According to HSE06@PBE, a freestanding sheet of monoclinic Ge5SiAsP5 (space group Cm, no. 8) (number of layers: 1) has a calculated band gap of 2.2 eV. According to DFT (LDA), the trigonal ordered Sc0.25In0.25Al0.5N(11-20) surface (space group P3m1, no. 156) (film 5.0 angstroms in thickness) has an ionization energy of 5.0 eV. According to DFT (PBEsol), the (11-20) surface of InBP2 (space group R3m) (3.6 Å film) has an electron affinity of 4.2 eV. According to SCAN, monoclinic ordered AgAl0.5In0.5W2O8 (space group P2, no. 3) (remark: doubtful: it includes the strain energy of another functional's geometry) has an energy of mixing from AgInW2O8 and AgAlW2O8 in the P2/c structure of 13.73 meV/atom. At the DFT (PBEsol) level, an O_i^{0} center in rhombohedral Ba2OS (space group R-3m, no. 166) (28-atom supercell, referenced to the pure elements) (remark: doubtful) shows a formation energy of -1.3 eV. At the HSE06@PBE level, the tetragonal ordered RbCl0.5I0.5(110) surface (space group P4/mmm, no. 123) (film 8.8 angstroms in thickness) shows an electron affinity of 1.5 eV. At the vdW-DF-cx level, a freestanding sheet of monoclinic VSnSe4 (space group P2/m, no. 10) (number of layers: 1) shows a density of states within about 0.2 eV of the Fermi level of 0.515 states/eV per atom, a spin polarisation near the Fermi level of 63.86 % and a largest spin moment on one atom of 1.107 μB. According to LDA (VWN), monoclinic SbVS4 (space group P2/m, no. 10) (remark: doubtful) has a density of states within about 0.2 eV of the Fermi level of 0.398 states/eV per atom.